DFT results

Compound, Space group, Theory, Formation energy from the elements [eV atom⁻¹]
orthorhombic Ta-Ir-Co compound Ta₂Ir₅Co, "Amm2, no. 38", PBEsol, -0.60